DFT results

RPBE at r2SCAN's lattice predicts that a complex of C at the Si position and Hf at the Si position in beta-silicon nitride (charge state -3, C1 symmetry) (remark: the defect has a further local mode, which wasn't calculated) has an average distance between the defect C atom and 2 neighboring N atoms of 1.407 Å.